Computed values

At the RPBE//rev-vdW-DF2 level, H$_{2}$O on acac-precovered Rh(111) (1.9 acac/nm²) (1.57 nm² cell, acac: acetylacetonate) (remark: the same calculation in rev-vdW-DF2 missed its lab check on clean surfaces; the clean surface's cell may differ in width) shows an adsorption energy difference from the bare surface (positive if weaker) of -0.11 eV. According to optB88-vdW//rev-vdW-DF2, Cu(hfac)(cod) adsorbed on Al-terminated θ-CuAl2(001) precovered with 21.9 Cu per nm² (1.83 nm² cell, cod: 1,5-cyclooctadiene, hfac: hexafluoroacetylacetonate) (remark: the same calculation in rev-vdW-DF2 missed its lab check on clean surfaces; the surface itself rearranges; the layer rearranges into a lower form than its reference; an adsorbed state may be short-lived; it may split as it lands; a bond is so stretched that an adsorbate may be little more than its pieces; the layer is metastable; the clean surface was searched harder than the layer) has an adsorption energy difference from the bare surface (positive if weaker) of 1.08 eV. According to RPBE//rev-vdW-DF2, SiH4 adsorbed on Si-terminated IrSi(011) (axes b < a < c) precovered with 2.5 CH2CHCH2 per nm² (1.57 nm² cell) (remark: the same calculation in rev-vdW-DF2 missed its lab check on clean surfaces; an adsorbed state may be short-lived) has an adsorption energy difference from the bare surface (positive if weaker) of 0.02 eV. At the r²SCAN+rVV10//rev-vdW-DF2 level, SiH(CH$_{3}$)$_{3}$ on Mo(110) with 5.3 preadsorbed Br atoms per nm² (surface cell area 1.12 nm²) (remark: the same calculation in rev-vdW-DF2 missed its lab check on clean surfaces; the layer rearranges into a higher form than its reference, and a lower one may exist; an adsorbed state may be short-lived; it may split as it lands; it binds differently on the clean surface) shows an adsorption energy difference from the bare surface (positive if weaker) of 0.03 eV. At the rev-vdW-DF2 level, HI adsorbed on the MeCp-precovered Ru(0001) surface (1.9 MeCp/nm²) (surface cell area 1.59 nm²) (remark: this method missed its lab check on clean surfaces; an adsorbed state may be short-lived; the clean surface's cell may differ in width) shows an adsorption energy difference from the bare surface (positive if weaker) of -0.01 eV. At the RPBE//rev-vdW-DF2 level, Si$_{3}$H$_{8}$ adsorbate on the Si-terminated (111) surface of CoSi$_{2}$ precovered with 4.0 C₅H₅ per nm² (surface cell area 1.49 nm²) (remark: the same calculation in rev-vdW-DF2 missed its lab check on clean surfaces; the layer has a lower arrangement that the search missed; the clean surface's cell may differ in width) shows an adsorption energy difference from the bare surface (positive if weaker) of 0.01 eV. At the r²SCAN+rVV10//rev-vdW-DF2 level, Al(CH$_{3}$)$_{2}$ on the Al-terminated RuAl(100) surface bearing 2.5 acetylacetonate ligands per nm² (1.61 nm² cell, acac: acetylacetonate) (remark: the same calculation in rev-vdW-DF2 missed its lab check on clean surfaces; the clean surface's cell may differ in width) shows an adsorption energy difference from the bare surface (positive if weaker) of -0.37 eV. At the r²SCAN+rVV10//rev-vdW-DF2 level, Ti(N(CH3)2)4 adsorbed on Si-terminated C54-TiSi2(111) precovered with 5.5 I per nm² (surface cell area 1.82 nm²) (remark: the same calculation in rev-vdW-DF2 missed its lab check on clean surfaces; the clean surface was searched harder than the layer; it binds differently on the clean surface) shows an adsorption energy difference from the bare surface (positive if weaker) of 1.14 eV. At the RPBE//rev-vdW-DF2 level, CH$_{2}$OH(ads) on Ir(111) at a preadsorbed hfac coverage of 1.9 nm⁻² (1.61 nm² cell, hfac: hexafluoroacetylacetonate) (remark: the same calculation in rev-vdW-DF2 missed its lab check on clean surfaces; the clean surface's cell may differ in width) shows an adsorption energy difference from the bare surface (positive if weaker) of 0.38 eV. At the optB88-vdW//rev-vdW-DF2 level, Ni(dmap)2 adsorbed on Ni/Si-terminated NiSi(111) precovered with 3.9 I per nm² (1.54 nm² cell, dmap: 1-dimethylamino-2-propoxide) (remark: the same calculation in rev-vdW-DF2 missed its lab check on clean surfaces; an adsorbed state may be short-lived) shows an adsorption energy difference from the bare surface (positive if weaker) of 0.77 eV.